Calculated properties

[r2SCAN+rVV10] Sc-doped tetragonal (P42/nmc) HfO₂ with Sc on 6.25% of cation sites and compensating vacancies on 1.56% of O sites, epitaxial constraint: polar phase (001), biaxial strain -3%, orientation of lowest energy for this phase, 1 SQS, Hf₃₀Sc₂O₆₃: average Bader charge per Sc atom = 2.12 e, average Bader charge per Hf atom = 2.73 e, average Bader charge per O atom = -1.37 e